DFT results

r²SCAN-D4//ωB97X-D3(BJ) run on gaseous S3, name: trisulfur (remark: this method's mean absolute error is over its lab check's limit) finished: vertical ionisation energy (VIE) = 9.65 eV, EA (adiabatic) = 2.46 eV
B2GP-PLYP-D3(BJ)//ωB97X-D3(BJ) run on gaseous TaCl3(NMe2), name: trichloro(dimethylamido)tantalum (remark: not checked against measurements) finished: vertical ionisation energy (VIE) = 6.69 eV, adiabatic ionization potential = 6.28 eV, vertical electron affinity = 0.45 eV
PBE0-D3(BJ)//ωB97X-D3(BJ) run on gaseous Ca(allyl), name: (allyl)calcium (remark: not checked against measurements) finished: vertical ionisation energy (VIE) = 5.33 eV, adiabatic ionization potential = 5.26 eV, vertical electron affinity = 0.68 eV, EA (adiabatic) = 0.76 eV, VDE of the anion = 0.79 eV
CCSD(T)//ωB97X-D3(BJ) run on gaseous SOF2, name: thionyl fluoride (remark: not checked against measurements) finished: vertical ionisation energy (VIE) = 12.67 eV, adiabatic ionization potential = 12.20 eV, VDE of the anion = 3.45 eV
B2GP-PLYP-D3(BJ)//ωB97X-D3(BJ) run on gaseous GeCl3(SMe), name: trichloro(methanethiolato)germane (remark: not checked against measurements) finished: vertical ionisation energy (VIE) = 9.79 eV, adiabatic ionization potential = 9.35 eV, vertical electron affinity = 0.31 eV, EA (adiabatic) = 1.55 eV, VDE of the anion = 3.20 eV
r²SCAN-D4//ωB97X-D3(BJ) run on gaseous SiMe2F2, name: difluorodimethylsilane (remark: not checked against measurements) finished: vertical ionisation energy (VIE) = 10.92 eV, adiabatic ionization potential = 10.27 eV
B2GP-PLYP-D3(BJ)//ωB97X-D3(BJ) run on gaseous CoHF, name: fluorohydridocobalt (remark: not checked against measurements) finished: vertical ionisation energy (VIE) = 11.28 eV, adiabatic ionization potential = 10.72 eV
CCSD(T)//ωB97X-D3(BJ) run on gaseous POF, name: fluorooxophosphorus (remark: not checked against measurements) finished: vertical ionisation energy (VIE) = 12.19 eV, adiabatic ionization potential = 11.94 eV, vertical electron affinity = 0.42 eV, EA (adiabatic) = 0.68 eV, VDE of the anion = 0.91 eV
r²SCAN-D4//ωB97X-D3(BJ) run on gaseous AsH2(vinyl), name: vinylarsine (remark: not checked against measurements) finished: vertical ionisation energy (VIE) = 9.63 eV, adiabatic ionization potential = 8.67 eV
CCSD(T)//ωB97X-D3(BJ) run on gaseous GeF2(NH2)2, name: diaminodifluorogermane (remark: not checked against measurements) finished: vertical ionisation energy (VIE) = 10.99 eV, adiabatic ionization potential = 9.98 eV, EA (adiabatic) = 0.03 eV, VDE of the anion = 2.47 eV
ωB97M-V//ωB97X-D3(BJ) run on gaseous W(OMe)2, name: dimethoxotungsten (remark: not checked against measurements; a ground state's spin is unsure) finished: vertical ionisation energy (VIE) = 6.81 eV, adiabatic ionization potential = 6.76 eV
r²SCAN-D4//ωB97X-D3(BJ) run on gaseous InMe(O2CH), name: (formato)(methyl)indium (remark: not checked against measurements) finished: vertical ionisation energy (VIE) = 7.84 eV, adiabatic ionization potential = 6.86 eV, vertical electron affinity = 1.30 eV, EA (adiabatic) = 1.79 eV, VDE of the anion = 2.19 eV
B2GP-PLYP-D3(BJ)//ωB97X-D3(BJ) run on gaseous Mo(NtBu)2Br2, name: dibromobis(tert-butylimido)molybdenum (remark: not checked against measurements; spin-contaminated) finished: vertical ionisation energy (VIE) = 9.28 eV, adiabatic ionization potential = 8.64 eV
B2GP-PLYP-D3(BJ)//ωB97X-D3(BJ) run on gaseous B(OH), name: hydroxoboron (remark: not checked against measurements) finished: vertical ionisation energy (VIE) = 9.77 eV, adiabatic ionization potential = 9.53 eV
ωB97M-V//ωB97X-D3(BJ) run on gaseous InMe(OEt), name: ethoxo(methyl)indium (remark: not checked against measurements) finished: vertical ionisation energy (VIE) = 7.45 eV, adiabatic ionization potential = 6.39 eV, vertical electron affinity = 1.35 eV, EA (adiabatic) = 1.77 eV, VDE of the anion = 2.09 eV
PBE0-D3(BJ)//ωB97X-D3(BJ) run on gaseous Ge(SiMe3)Cl3, name: trichloro(trimethylsilyl)germane finished: vertical ionisation energy (VIE) = 9.66 eV
PBE0-D3(BJ)//ωB97X-D3(BJ) run on gaseous MoMe(CO)3, name: tricarbonyl(methyl)molybdenum (remark: not checked against measurements) finished: vertical ionisation energy (VIE) = 7.93 eV, adiabatic ionization potential = 7.36 eV, vertical electron affinity = 2.41 eV, EA (adiabatic) = 2.78 eV, VDE of the anion = 3.09 eV
r²SCAN-D4//ωB97X-D3(BJ) run on gaseous Sb(OEt), name: ethoxoantimony (remark: not checked against measurements) finished: vertical ionisation energy (VIE) = 7.77 eV, adiabatic ionization potential = 7.59 eV, vertical electron affinity = 0.98 eV, EA (adiabatic) = 1.11 eV, VDE of the anion = 1.16 eV
r²SCAN-D4//ωB97X-D3(BJ) run on gaseous InMeF(dmp), name: (3-dimethylaminopropyl)fluoro(methyl)indium (remark: not checked against measurements) finished: vertical ionisation energy (VIE) = 8.28 eV, adiabatic ionization potential = 7.44 eV
ωB97M-V//ωB97X-D3(BJ) run on gaseous Mo(NtBu)2Cl, name: bis(tert-butylimido)chloromolybdenum (remark: not checked against measurements) finished: vertical ionisation energy (VIE) = 7.84 eV, adiabatic ionization potential = 7.39 eV, vertical electron affinity = 1.55 eV, EA (adiabatic) = 1.75 eV, VDE of the anion = 1.76 eV
r²SCAN-D4//ωB97X-D3(BJ) run on gaseous InCl2(NiPr2), name: dichloro(diisopropylamido)indium (remark: not checked against measurements) finished: vertical ionisation energy (VIE) = 7.94 eV, adiabatic ionization potential = 7.34 eV, vertical electron affinity = 0.34 eV, EA (adiabatic) = 1.87 eV, VDE of the anion = 2.57 eV
PBE0-D3(BJ)//ωB97X-D3(BJ) run on gaseous tBuNHNH2, name: tert-butylhydrazine finished: vertical ionisation energy (VIE) = 8.75 eV, adiabatic ionization potential = 7.02 eV
B2GP-PLYP-D3(BJ)//ωB97X-D3(BJ) run on gaseous Mo(CO)6, name: hexacarbonylmolybdenum finished: vertical ionisation energy (VIE) = 8.72 eV
CCSD(T)//ωB97X-D3(BJ) run on gaseous RhBr3, name: rhodium tribromide (remark: not checked against measurements; a ground state's spin is unsure) finished: vertical ionisation energy (VIE) = 9.39 eV, EA (adiabatic) = 4.04 eV
PBE0-D3(BJ)//ωB97X-D3(BJ) run on gaseous Nb(NMe2)5, name: pentakis(dimethylamido)niobium (remark: not checked against measurements) finished: vertical ionisation energy (VIE) = 6.67 eV, adiabatic ionization potential = 5.96 eV, EA (adiabatic) = 0.35 eV, VDE of the anion = 0.78 eV
B2GP-PLYP-D3(BJ)//ωB97X-D3(BJ) run on gaseous Hf(tBu)Cl3, name: (tert-butyl)trichlorohafnium (remark: not checked against measurements) finished: vertical ionisation energy (VIE) = 8.96 eV, adiabatic ionization potential = 8.20 eV, vertical electron affinity = 0.05 eV, EA (adiabatic) = 0.66 eV, VDE of the anion = 1.67 eV
CCSD(T)//ωB97X-D3(BJ) run on gaseous SnH(NH2)2, name: diamidohydridotin (remark: not checked against measurements) finished: vertical ionisation energy (VIE) = 7.41 eV, adiabatic ionization potential = 6.63 eV, vertical electron affinity = 1.19 eV, EA (adiabatic) = 1.92 eV, VDE of the anion = 2.66 eV
ωB97M-V//ωB97X-D3(BJ) run on gaseous Cu(OtBu), name: (tert-butoxo)copper (remark: not checked against measurements) finished: vertical ionisation energy (VIE) = 8.23 eV, adiabatic ionization potential = 8.03 eV, vertical electron affinity = 0.95 eV, EA (adiabatic) = 1.04 eV, VDE of the anion = 1.14 eV
PBE0-D3(BJ)//ωB97X-D3(BJ) run on gaseous SeH(SH), name: hydrido(sulfanyl)selenium (remark: not checked against measurements) finished: vertical ionisation energy (VIE) = 9.51 eV, adiabatic ionization potential = 8.67 eV, EA (adiabatic) = 0.95 eV, VDE of the anion = 2.24 eV
r²SCAN-D4//ωB97X-D3(BJ) run on gaseous GaH(OMe), name: hydrido(methoxo)gallium (remark: not checked against measurements) finished: vertical ionisation energy (VIE) = 8.19 eV, adiabatic ionization potential = 7.22 eV, vertical electron affinity = 0.95 eV, EA (adiabatic) = 1.41 eV, VDE of the anion = 1.79 eV
B2GP-PLYP-D3(BJ)//ωB97X-D3(BJ) run on gaseous In(allyl)Me, name: (allyl)(methyl)indium (remark: not checked against measurements) finished: vertical ionisation energy (VIE) = 6.64 eV, adiabatic ionization potential = 5.86 eV, vertical electron affinity = 1.12 eV
r²SCAN-D4//ωB97X-D3(BJ) run on gaseous Ga(vinyl)3, name: trivinylgallium (remark: not checked against measurements) finished: vertical ionisation energy (VIE) = 9.09 eV, adiabatic ionization potential = 8.42 eV, EA (adiabatic) = 0.51 eV, VDE of the anion = 0.98 eV